{"formula": "Cu", "sg": "Fm-3m", "case": "Zn-F pair (Zn on Cu's site and F on Cu's site), 108-site supercell, 4.33 Å apart, on lattice sites 4.37 Å apart, sharing 1 host neighbour", "xc": "r²SCAN", "relaxation volume change ΔV_rel on pairing [Å3]": -0.1, "greatest distance moved by a host atom [Å]": 0.07, "QTAIM atomic charge q(Zn) [e]": 0.28, "shortest Zn-Cu interatomic distance [Å]": 2.52, "Zn off-site displacement [Å]": 0.01, "QTAIM atomic charge q(F) [e]": -0.75}
{"formula": "NiSi", "sg": "No. 62", "case": "Al_Si–N_Ni pair with N off-center, MnP-type, supercell with 96 lattice sites, 4.27 Å apart after relaxation, sites 4.09 Å apart in the perfect lattice, no host neighbours in common, N next to 3 Si and 1 Ni atoms", "xc": "r²SCAN", "relaxation volume change ΔV_rel on pairing [Å3]": -0.2, "greatest distance moved by a host atom [Å]": 0.50, "QTAIM atomic charge q(Al) [e]": 1.92, "shortest Al-Ni interatomic distance [Å]": 2.37, "Al off-site displacement [Å]": 0.09, "QTAIM atomic charge q(N) [e]": -2.19}
{"formula": "Mo", "sg": "Im-3m", "case": "C-F pair (interstitial C and F off-centre on a vacant Mo site), 108-site supercell, 2.62 Å apart, sharing no host neighbours, C beside 5 Mo, F beside 4 Mo", "xc": "r²SCAN", "relaxation volume change ΔV_rel on pairing [Å3]": 0.4, "greatest distance moved by a host atom [Å]": 0.40, "QTAIM atomic charge q(C) [e]": -1.33, "shortest C-Mo interatomic distance [Å]": 1.93, "QTAIM atomic charge q(F) [e]": -0.78, "shortest F-Mo interatomic distance [Å]": 2.16}